- Pt2Mo-type VNi2 (Immm), +1.5% shear strain between [010] and [100]: DFT-r2SCAN calculated band gap Eg 0.00 eV
- beryllium cadmium sulfide (BeCd4S5) (I-4): B3PW91 calculated band gap Eg 2.90 eV
- C3Se8 (P-1), at p = 1 GPa: HSE06+D3 calculated band gap Eg 1.78 eV
- Ge4SeTe3 (Pm), -0.8% axial strain in the [100] direction: HSE12s calculated band gap Eg 0.48 eV
- Nb-Pd compound Nb5Pd (P4/mmm): revTPSS calculated band gap Eg 0.00 eV
- TlI-type SnS, under biaxial strain of +2% in the (010) plane, other dimensions fixed: DFT-HSE06 calculated band gap Eg 1.16 eV [experiment: unstrained SnS (α, herzenbergite): band gap = 1.1 eV (bulk)]
- CaAu4In2Sn (R-3m): DFT-r2SCAN calculated band gap Eg 0.00 eV
- cesium lithium lutetium iodide (Cs2LiLuI6) (Fm-3m): HSE12s calculated band gap Eg 4.35 eV
- zirconium molybdenum tungsten oxide (ZrMoWO8) (Cm): GW (G0W0 from HSE06) calculated band gap Eg 5.04 eV
- zinc telluride (ZnTe) (P6_422): GW (G0W0 from HSE06) calculated band gap Eg 1.52 eV [experiment: ZnTe (phase not stated): band gap = 2.26 eV (300 K, direct; zincblende and wurtzite not distinguished)]
- ScHf4Tl5 (P4/mmm): TM calculated band gap Eg 0.00 eV
- PbSiC3 (R3m): r²SCAN+rVV10 calculated band gap Eg 0.00 eV
- Zn2Cd2SeTe3 (Amm2): DFT-HSE06 calculated band gap Eg 1.38 eV
- InPSTe2 (Imm2), at p = 1 GPa: DFT-HSE06 calculated band gap Eg 0.00 eV
- In3BN4 (P-6m2): DFT-HSE06 calculated band gap Eg 0.00 eV
- calcium hydride (CaH2) (Fm-3m), +0.5% isotropic strain within the (001) plane: r²SCAN0 calculated band gap Eg 2.01 eV